According to r2SCAN, CoCuHfSi₂ [I-4m2, #119] (on the lattice of HfRhCuSi2) has a mean density of states in a window of roughly ±0.2 eV centred on EF of 0.664 states/eV per atom.

At the LDA level, In2Al3As3Bi2 [R3m] (on the lattice of In2Al3As3Sb2) shows a mean density of states in a window of roughly ±0.2 eV centred on EF of 0.141 states/eV per atom.

At the optB86b-vdW level, W4Si3Ge [C2/m] shows a mean density of states in a window of roughly ±0.2 eV centred on EF of 0.585 states/eV per atom.

At the HSE06+D3(BJ) level, In₄S₃SeTe₂ [R3m, #160] (on the lattice of Sb4S3SeTe2) shows a mean density of states in a window of roughly ±0.2 eV centred on EF of 0.104 states/eV per atom.

According to AM05, Mo₅Ta₄ [P-3m1, #164] has a mean density of states in a window of roughly ±0.2 eV centred on EF of 0.546 states/eV per atom.

At the OFR2 level, Li2Al [Cmcm] shows a mean density of states in a window of roughly ±0.2 eV centred on EF of 0.255 states/eV per atom.

At the PBEsol level, AuInGa2 [P4/mmm] shows a mean density of states in a window of roughly ±0.2 eV centred on EF of 0.406 states/eV per atom, a modulus of rigidity (Hill average) of 8.04 GPa, a VRH Young's modulus of 23.14 GPa, an elastic modulus C11 of 73.84 GPa, an elastic modulus C12 of 59.09 GPa and an elastic modulus C13 of 54.77 GPa.

At the HSE06 level, Ge₄IrPd [P4/mmm, #123] shows a mean density of states in a window of roughly ±0.2 eV centred on EF of 0.204 states/eV per atom.

At the AM05 level, YIr2GeP [I4mm] shows a mean density of states in a window of roughly ±0.2 eV centred on EF of 0.345 states/eV per atom.

According to r2SCAN, Ti2ZnAl3 [Cmmm] has a mean density of states in a window of roughly ±0.2 eV centred on EF of 0.456 states/eV per atom, a Drude ħω_p (rms average over x, y and z) of 4.164 eV and a direction-averaged ρλ of 14.40 10⁻¹⁶ Ω m².

At the r2SCAN+D3(BJ)-ATM+SOC level, CuHfInPd [F-43m, #216] (+4.5% biaxial strain in the (110) plane, other dimensions held) shows a mean density of states in a window of roughly ±0.2 eV centred on EF of 0.406 states/eV per atom, an avg. Fermi velocity vF of 5.201 10⁵ m/s, an energy relative to the unstrained structure of 63.12 meV/atom and an average of the two in-plane principal stresses (tension taken as positive) of 12.00 GPa.

According to BLYP, C₃MoTaW [P-6, #174] (on the lattice of WMoCrC3) has a mean density of states in a window of roughly ±0.2 eV centred on EF of 0.325 states/eV per atom.

According to r2SCAN, Zr3Te [Pm-3m] has a mean density of states in a window of roughly ±0.2 eV centred on EF of 1.139 states/eV per atom, a Drude ħω_p (rms average over x, y and z) of 4.999 eV and a direction-averaged ρλ of 9.123 10⁻¹⁶ Ω m².

At the PBEsol level, NNi₃Sn [Pm-3m, #221] (-1.5% biaxial strain in the (111) plane) shows a mean density of states in a window of roughly ±0.2 eV centred on EF of 0.705 states/eV per atom, an energy relative to the unstrained structure of 2.888 meV/atom and an average of the two in-plane principal stresses (tension taken as positive) of -2.739 GPa.

According to HSE06, Ca2CuO3 [Immm] (+0.5% uniaxial strain along [001]) has a mean density of states in a window of roughly ±0.2 eV centred on EF of 0.088 states/eV per atom, an energy relative to the unstrained structure of 0.193 meV/atom and a σ_uniaxial (tensile > 0) of 0.986 GPa.

According to PBEsol, Pd₃Zr [Pm-3m, #221] has a mean density of states in a window of roughly ±0.2 eV centred on EF of 0.398 states/eV per atom, an avg. Fermi velocity vF of 2.595 10⁵ m/s, a Drude ħω_p (rms average over x, y and z) of 2.593 eV and a direction-averaged ρλ of 40.54 10⁻¹⁶ Ω m².